compound; symmetry; system; method; remark; result
gaseous WF6(SMe2); -; name: (dimethyl sulfide)hexafluorotungsten; binary-encounter-Bethe (BEB) theory on G0W0 levels//ωB97X-D3(BJ); not checked against measurements; "total electron impact ionisation cross-section at 100 eV 20.3 Å²; total electron impact ionisation cross-section at 200 eV 17.7 Å²; total electron impact ionisation cross-section at 500 eV 11.3 Å²; total electron impact ionisation cross-section at 1000 eV 7.06 Å²"
gaseous Rh(NH2)Cl2; -; -; PW6B95-D3(BJ)//ωB97X-D3(BJ); -; E(singlet) − E(triplet) 10.9 kJ/mol
zircon-type ZrSiO4; -; P–vacancy complex (P_Si–v_Si), most stable configuration of each charge state; DD-r2SCAN; "the supercell may bias an open shell's anisotropy; not checked against measurements"; "strain derivative of the formation energy in charge state 0 under tensile biaxial strain in the (001) plane -116 meV/%; strain derivative of the defect formation energy for uniaxial stress along [100] (tensile strain positive), charge state 0, minimum over defect orientations -110 meV/%; strain derivative of the defect formation energy for uniaxial stress along [100] (tensile strain positive), charge state 0, maximum over defect orientations -1 meV/%"
GaAs (gallium(III) arsenide); F-43m, No. 216; Ti_Ga at the As core of the 30° Shockley partial dislocation, Burgers vector 1/6⟨112⟩, line along ⟨110⟩, glide plane (111), core structure: glide set, with its core atoms paired along the line, one defect per 16.0 Å of line; HSE06 on r2SCAN geometries; "the same calculation in r2SCAN missed its lab check in Si; includes the potential of a charged line, which depends on the cell"; "E_b to the dislocation (E_b > 0 attractive), E_F at midgap, q_core = -2, q_bulk = 0 0.45 eV; defect–dislocation interaction energy at defect charge q = -1, with attraction counted as positive 0.94 eV"
Nb3B4; Immm, No. 71; -; HSE06; not checked against measurements; "spin-summed Fermi surface area 28.6 Å⁻²; Fermi velocity averaged over the Fermi surface 8.21 ×10⁵ m/s; Fermi-level DOS per atom 0.239 states/(eV atom)"
theta-aluminum oxide; -; oxygen divacancy (v_O–v_O), charge -1, spin 1/2, on the O site with 3 Al at a mean 1.83 Å and the O site with 3 Al at a mean 1.79 Å, about C1 symmetry, nucleus: Al with 3 O at 1.79 to 1.84 Å, 3.15 Å from the atom with the most spin; DD-PBE0 on HSE06 geometries; -; "²⁷Al C_Q 12.5 MHz; Voronoi spin population of the atom 0.141 electrons"
otherwise H-passivated Ge(001)-2×1 surface; -; reaction AsCl3(g) → AsCl2* + Cl* (dissociative adsorption) at the two atoms of one dimer (bare Ge and bare Ge), in-plane supercell area 2.56 nm²; RPBE//r2SCAN+rVV10; "r2SCAN+rVV10 missed its lab check on barriers; a barrierless path may exist"; "activation energy from the adsorbed state 0.04 eV; ΔE_TS with reactants at infinite separation as reference 0.07 eV; reverse barrier 1.28 eV; energetic span δE, max(E_j − E_i) with state j after state i 0.07 eV"
W (tungsten); -; migration of the Ga_W–v_W pair, path: the lowest for long-range travel; r2SCAN; -; activation energy for migration 2.21 eV
polar Pca2_1 HfO2(001) slab between the Ti faces of two TiN(111) electrodes shorted together; -; 8 cation planes thick, rock-salt TiN strained to fit the film, abrupt single-domain model, polarization counted from cubic fluorite, with 1/2 F added for each outermost cation at its top interface, polarized away from the top interface; TASK on r2SCAN+rVV10 geometries; not checked against measurements; through-thickness electric field in the film (positive along P, negative against it) -0.4 MV/cm
gas-phase dissociative ionization e⁻ + GaCl2(NMe2) → GaCl2 + NMe2⁺ (rearranged) + 2 e⁻; -; -; r2SCAN-D4//ωB97X-D3(BJ); not checked against measurements; 0 K thermochemical limit for the reaction 8.89 eV
TiN (titanium mononitride); Fm-3m, No. 225; vacancy-assisted Cd migration, substitutional on the Ti site, paired with V_Ti; r2SCAN; not checked against measurements; E_b(solute–vacancy), with E_b > 0 for attraction 0.03 eV
surface reaction CH3CH_ads → CH3_ads + CH_ads at the Co/Si-terminated (110) surface of CoSi2; -; -; optB88-vdW//rev-vdW-DF2; not checked against measurements; surface reaction energy ΔE, each adsorbate in its own cell 0.27 eV
amorphous In-Ga-Zn oxide (In:Ga:Zn = 3:2:1); -; "O atom (bonded to 2 In and 2 Ga; 3.62 Å from the defect) at interstitial H (charge -1; as a hydroxyl; nearest metals Ga at 2.5 Å, In at 2.7 Å, In at 2.9 Å, In at 2.9 Å and In at 3.0 Å)"; LAK on r2SCAN geometries; "such values missed their lab check; a learned potential made the glass; it may ionize in a larger cell; metals trap two of the electrons, and in HSE06 such forms are almost never as stable as charge +1; includes a lasting rearrangement of the glass"; ¹⁷O NMR quadrupolar coupling parameter C_Q 2.15 MHz
C_O point defect close to the interface of amorphous Al2O3 on amorphous InGaZnO4; -; 6.3 Å into the a-InGaZnO4 from interface 2; HSE06; "one site in one model; one charge is only metastable; the glass itself may hold the carrier; includes a wider rearrangement of the stack; a lower state of another sort isn't counted; an unsure charge correction; this method missed its lab check"; E(+6/+4) − E_V, with E_V of amorphous InGaZnO4 3.58 eV
gas-phase ion-pair formation e⁻ + Hdmamp → CH3C(CH2)(CH3)OH⁻ + NMe2⁺ (rearranged) + e⁻; -; parent molecule: 1-dimethylamino-2-methyl-2-propanol; ωB97M-V//ωB97X-D3(BJ); not checked against measurements; 0 K thermochemical limit for the reaction 8.48 eV
InGaZnO4; P2/m; Li on Zn's site next to Li on Zn's site, Ga and Zn ordered in rows, charge -1, spin 1/2, about Cs symmetry; HSE06; -; "total gallium spin population -0.01 electrons; total indium spin population 0.00 electrons; total lithium spin population -0.01 electrons; total oxygen spin population 1.02 electrons; total zinc spin population 0.00 electrons"
Mo2C (dimolybdenum carbide); Pbcn, No. 60; manganese impurity atoms dissolved, chemical-potential range limited by precipitation of the pure elements or by vacancies forming spontaneously, without other compounds as competing phases; optB86b-vdW on r2SCAN geometries; "not checked against measurements; this route is in doubt"; "activation energy for interstitial diffusion at equilibrium under Mo-rich conditions, referenced to the most stable site 4.09 eV; activation energy for interstitial diffusion at equilibrium under C-rich conditions, referenced to the most stable site 4.37 eV"
HfO2/GaN(0001); -; "O atom (bonded to 1 Ga at 1.97 Å and 2 Hf at 2.05 to 2.11 Å; 2.3 Å from the defect's centre; 1.0 Å into the amorphous HfO2 from the interface at the Ga face (0001) of GaN) at an O vacancy (charge +2; 2.5 Å into the amorphous HfO2 from the interface at the Ga face (0001) of GaN) in a stack"; HSE06; one small model of the interface; q_IAO(O) in the ground state -0.74 e
trigonal Te; P3121; interstitial Ru; HSE06; "an unsure finite-size correction; a lower state may be missing; spin-orbit coupling matters here, and is left out; less sure for a partly filled d or f shell; a charge may not be stable; this method missed its lab check"; "(2+/1+) thermodynamic transition level below the conduction band edge 0.43 eV; (1+/0) thermodynamic transition level below the conduction band edge 0.25 eV; (0/1−) thermodynamic transition level below the conduction band edge 0.12 eV"
loss of one F atom from adsorbed Al(CH3)F to the Pt(111) surface, leaving Al(CH3)* and F*; -; -; rev-vdW-DF2; "this method missed its lab check; a bond is so stretched that an adsorbate may be little more than its pieces"; reaction barrier measured from the adsorbed reactant 2.01 eV
one Al atom adsorbed on the Ag(111) slab with an applied equibiaxial tensile strain of 1.5%; -; -; r2SCAN+rVV10; this method missed its lab check on metal adatoms; adsorption energy relative to the free atom (negative = bound) -2.665 eV
amorphous In-Zn oxide (In:Zn = 1:5); -; "O atom (of a hydroxyl; neighbours Zn at 1.98 Å (which has 4 O), Zn at 2.01 Å (5 O), Zn at 2.14 Å (5 O); H at 0.968 Å; 0.97 Å from the defect) at interstitial H (charge -1; as a hydroxyl; nearest metals Zn at 2.2 Å, Zn at 2.3 Å, Zn at 2.4 Å, Zn at 2.4 Å and Zn at 2.5 Å)"; HSE06 on r2SCAN geometries; "such values missed their lab check; a learned potential made the glass; metals trap two of the electrons, and in HSE06 such forms are almost never as stable as charge +1; includes a lasting rearrangement of the glass"; "¹⁷O NMR quadrupolar coupling parameter C_Q -6.15 MHz; electric-field-gradient (EFG) asymmetry η 0.05"
the first transition state in the aqueous cleavage of the Zr-O bond of Zr(OH)3-OZr(OH)3 (a cluster model of ZrO2) by F⁻; -; "1 further explicit water, etchant at 1 mol/L, a path on which the metal first binds the new group; at this point: Zr-F forms"; ωB97M-V/SMD//B3LYP-D4; -; "Zr-O Wiberg bond order (bond to the leaving group) 0.93; IAO charge on the central Zr atom 1.79 e; net atomic charge of the leaving O from IAO population analysis -0.86 e; Wiberg bond order of the Zr–F bond being formed 0.06"
hydroxylated wz-ZnO ((10-10)) with surface densities of 3.0 terminal OH, 3.0 bridging OH and 3.0 H2O per nm²; -; reaction O-H* + Ti(OiPr)4 → O-Ti(OiPr)3* + iPrOH (first ligand exchange), in-plane supercell area 1.34 nm²; HSE06-D3(BJ)//r2SCAN+rVV10; "r2SCAN+rVV10 missed its lab check on barriers; crowded by its periodic images"; "activation energy from the adsorbed state 0.28 eV; ΔE_TS with reactants at infinite separation as reference -1.23 eV"
polar Pca2₁ HfO2 with anion-site N at 3.12% and charge-compensating O vacancies at 1.56% of the O sites; -; film orientation: (001), biaxial strain: 0%, cell: Hf32O61N2, single domain, long axis: 1, polarization direction (fluorite reference): 3; r2SCAN; not checked against measurements; "piezoelectric coefficient e33 -0.98 C/m2; piezoelectric coefficient e31 -1.56 C/m2; piezoelectric coefficient e32 -1.28 C/m2; piezoelectric coefficient e15 -0.22 C/m2; piezoelectric coefficient e24 0.61 C/m2"
bare monoclinic HfO2(-111); -; "S atom (in CH3S; bonded to C, and to 2 Hf of the surface; accepting an H bond from O) of reacted MeSH (split into CH3S (on Hf) and H (on O)), coverage 0.76 per nm²"; r2SCAN ΔSCF on r2SCAN+rVV10 geometries; "its lab check passed, but had no case like this; other products may be lower"; S 2p3/2 BE (vs. E_vac of the adsorbate-free surface, one-point calibration to experiment) 166.78 eV
beta-Ga2O3; C2/m; interstitial Fe, charge +3, 5 unpaired electrons, no free-carrier scattering, averaged over directions; r2SCAN + T-matrix and Boltzmann transport; "this method missed its lab check on dopants that give free carriers; the defect's scattering is probably a little low; leaves out scattering by the defect's spin or reorientation"; "number density of defects degrading the 300 K lattice thermal conductivity by 10% 1.4e+19 per cm³; number density of defects degrading the 300 K lattice thermal conductivity by 50% 2.3e+20 per cm³"
2H-MoS2 (space group P63/mmc) with Re replacing 4.17% of the Mo atoms (7.7×10²⁰ cm⁻³); -; layered bulk crystal, periodic neutral dopants, pristine r2SCAN+rVV10 cell, no SOC; TASK on r2SCAN+rVV10 geometries; "not checked against measurements; the sampled k-points may miss some valleys"; E_F − E_CBM of the pure host at equal electron concentration with a homogeneous compensating background charge 0.035 eV
HCl-covered tetragonal SrTiO3(001), TiO2-terminated, at 2.5 HCl per nm², starting from the bare surface; -; reaction HCl(g) → HCl(surface, split or whole), 1.21 nm² slab cell; HSE06//r2SCAN+rVV10; not checked against measurements; "mean ΔE_rxn from zero up to this coverage -1.59 eV; coverage-averaged reaction energy, 0.8 nm⁻² → this coverage -1.52 eV"
OH-terminated α-cristobalite SiO2(101) with 4.9 single Si-OH groups per nm²; -; band of the O-H stretch of OH bonded to Si (one mode per cell) at the reacting site before the step O-SiMe3* + ZrCp(NMe2)3 → O-Zr(C5H5)(NMe2)2* + SiMe3(NMe2) (earlier: SiMe3(NMe2) binds at O-H and loses NMe2 as HNMe2), 1.6 nm² per periodic cell; PBEsol; -; average length of the bonds undergoing the stretching vibration 0.975 Å
AlSb (aluminum antimonide); F-43m, No. 216; under [111] uniaxial tensile stress; r2SCAN; -; "transverse strain along [1-10] at 1% tensile strain -0.2 %; transverse strain along [1-10] at 2.5% tensile strain -0.5 %; transverse strain along [1-10] at 5% tensile strain -0.9 %; transverse strain along [1-10] at 7.5% tensile strain -1.2 %; transverse strain along [1-10] at 10% tensile strain -1.5 %; transverse strain along [1-10] at 12.5% tensile strain -1.7 %"
the reaction Mo(CO)6* → Mo(CO)5* + CO* on Mo(321) precovered with 10.8 H per nm²; -; 1.67 nm² cell; harmonic transition-state theory on RPBE//rev-vdW-DF2; "the saddle has no imaginary mode on a rigid slab; may be too fast, as any rise to the separated fragments isn't counted"; log10 of the reactive sticking probability at 300 °C, assuming no blocking by the layer -3.9